Formula & Symmetry & Method & Modulus of elasticity in shear [GPa] & Young's modulus (Y) [GPa] \\
\hline
Li₂MgO₂ & P3̄m1 & r2SCAN & 92 & 219 \\
CsRb₃MgF₆ & R3̄c & r2SCAN & 10 & 26 \\
Ba2RhO4 & I4/mmm & r2SCAN & 50 & 132 \\
orthorhombic PrGaO₃ & - & r2SCAN & 90 & 231 \\
Na₂NbSi₄O₁₁ & I4/m & r2SCAN & 46 & 110 \\
FeMoO₄Cl & P4/nmm & r2SCAN+U+rVV10 & 19 & 50 \\
Sr₃HgSnS₄F₄ & C222₁ & r2SCAN & 20 & 52 \\
Ba₈B₁₂S₇ & P4/mmm & r2SCAN+rVV10 & 42 & 105 \\
TlCuZn7Be7S16 & Cm & r2SCAN & 42 & 108 \\
Sc₃NiPd₂ & P4/mmm & r2SCAN & 43 & 114 \\
Sr3P2O & P4/mbm & r2SCAN & 39 & 96 \\
Cd₃Al₇B₁₂ & P6̄m2 & r2SCAN & 62 & 157 \\
Y₅Ga₄ & Pnma & r2SCAN & 36 & 91 \\
MgRhCd & Cmcm & LDA & 49 & 128 \\
Zr₆Au₃C₄ & R3̄m & PBEsol & 95 & 241 \\
Rb₂CoSi₃O₉ & P6₃/m & r2SCAN & 59 & 147 \\